Simulation summary

r2SCAN shifted to the HSE06 gap gives BaB2S3O13 in Pnma an index of refraction for a-polarized light (589 nm) of 1.61, a refractive index at 589 nm for light polarized along b of 1.61 and a refractive index at 589 nm for light polarized along c of 1.60.
r2SCAN+rVV10 shifted to the HSE06 gap predicts that Rb2NbCl5F in I4mm has a n(E ⊥ c) at 589 nm of 1.80 and a refractive index at 589 nm for light polarized along c of 1.78.
r2SCAN shifted to the HSE06 gap gives Cd2OTe in I-42d a n(E ⊥ c) at 589 nm of 2.98 and a refractive index at 589 nm for light polarized along c of 2.69.
r2SCAN+rVV10 shifted to the HSE06 gap gives C8H14CdO12 in P-1 a n (λ = 589 nm, E at 35° to b) of 1.47, a refractive index for 589 nm light polarised at an angle of 33° to the a-axis of 1.63 and a refractive index n for 589 nm light polarised almost normal to the a–b plane of 1.87.
r2SCAN+U shifted to the HSE06 gap gives Sr3Ta2VO9 in P-3m1 a n(E ⊥ c) at 589 nm of 3.49 and a refractive index at 589 nm for light polarized along c of 4.22.
r2SCAN shifted to the HSE06 gap gives BaV2O6 in C2/m a refractive index n for 589 nm light polarised almost normal to the a–b plane of 2.21, a refractive index at 589 nm for light polarized along b of 2.22 and a refractive index for 589 nm light polarised at an angle of 5° to the a-axis of 2.35.
r2SCAN shifted to the HSE06 gap predicts that GaAs3O9 in Cc has a refractive index at 589 nm for light polarized along b of 1.75, a refractive index at 56° from [001] at a wavelength of 589 nm of 1.78 and a refractive index for 589 nm light polarised at an angle of 19° to the a-axis of 1.79.
r2SCAN+U shifted to the HSE06 gap gives AcMnO4 in I41/amd a n(E ⊥ c) at 589 nm of 2.03 and a refractive index at 589 nm for light polarized along c of 2.24.